First-principles data

Crystal	Symmetry	System	Theory	Remark	Result
cubic ZrFeF6	-	-	r2SCAN meta-GGA	doubtful: the run may have ended in a false, metastable or unconverged electronic or spin state	mean density of states in a window of roughly ±0.4 eV centred on E_F 0.504 states/eV per atom
rhombohedral ZnBe3TeS3	R3m, No. 160	-	HSE06 hybrid DFT	-	harmonic mean of the directional hole effective masses 0.403 m₀; ω_max(Γ) of the simulation cell 616.3 1/cm; mixing enthalpy with respect to P-43m Be3ZnTe4 and P-43m Be3ZnS4 78.93 meV per atom
triclinic CuAgBa2	P-1, No. 2	neutral vacancy on the Ba sublattice (7-fold site), 32-atom cell, from the pure elements	WC	doubtful: it includes the strain energy of another functional's geometry	formation energy 2.72 eV
tetragonal NiCo8B2Si4	I-42m, No. 121	neutral antisite Ni on the Co sublattice, 30-atom cell	HSEsol	-	mean density of states in a window of roughly ±0.4 eV centred on E_F 0.403 states/eV per atom
RbLi2AcSb2	C2/m	-	r2SCAN meta-GGA	-	bulk elastic modulus 26 GPa
hexagonal CdCaPH (11-20) surface	P63mc, No. 186	4.2 Å film	GGA-PBEsol	-	computed lowest direct bandgap 2.139 eV
monoclinic Tl3Fr2I5	C2/m, No. 12	-	PET-MAD-S 1.6 (machine-learned potential)	-	cell volume per atom 50.5 Å³ per atom
MgRhCuSn	F-43m	In substituting for Sn, 7.69% In	r2SCAN meta-GGA	-	a-axis length 6.308 angstrom; mean dopant-site bond length (CN = 8) 2.763 angstrom; relative change in volume per atom -0.008 %
hexagonal GaRhZr (10-10) surface	P-62m, No. 189	18.7 Å film	r2SCAN+SOC	doubtful: it includes the strain energy of another functional's geometry	γ_surf 2.09 J/m²
HfZr3NbN5	R3m	neutral Zr vacancy (site 1 of 3), 30-atom cell, from the pure elements	BEEF-vdW	doubtful: it includes the strain energy of another functional's geometry	formation energy 2.03 eV
orthorhombic Al5CuPtSr	Imm2, No. 44	neutral antisite Al on the Pt sublattice, 32-atom cell, from the pure elements	r2SCAN meta-GGA	-	formation energy 3.12 eV
cubic SnNi2Zr (1 1 0) surface	Fm-3m, No. 225	8.8 Å film	BEEF-vdW	-	mean density of states in a window of roughly ±0.2 eV centred on E_F 0.801 states/eV per atom
tetragonal HfNi2Ge2 (1 0 0) surface	P4/nmm, No. 129	3.8 Å film	WC	-	WF 4.38 eV
cubic PbCaF6	Fm-3m, No. 225	In on the Pb site, 1 in 4	r2SCAN+rVV10	-	net spin magnetic moment per cell 1 μB; largest single-site spin moment (m_max) 0.149 μB
trigonal Pd2TeSe6 (0001) surface	P-31m, No. 162	4.8 Å film	HSE06 hybrid DFT	doubtful: this k-mesh is coarse for a metal	EA 4.83 eV
NiS6F2	C2/m	Pd substituting for Ni, 1 in 4	rVV10	not the ground state; doubtful	substitution energy E_sub 0.65 eV